| formula | space group | case | method | electron affinity (EA) [eV] | measured |
|---|---|---|---|---|---|
| trigonal AlN3Sc2(10-10) | #164 | film thickness 10.8 Å | DFT-PBE | 2.98 | - |
| gallium antimonide (GaSb) | - | (110)-oriented surface, film thickness 17.1 Å | DFT-PBE | 3.86 | electron affinity = 4.06 eV (single crystal, (110) face, photoelectric threshold minus gap) |